Simulation summary

SnAsSe (Pnna) / rVV10 / E_f: -0.17 eV/atom
BaSiP2O8 (C2/m) / PBEsol / E_f: -2.70 eV/atom
SrYCuS3 (Cmcm) / vdW-DF-cx / E_f: -1.97 eV/atom
NbIrZn (P-6m2) / PET-MAD-S 1.6 (machine-learned potential) / E_f: -0.45 eV/atom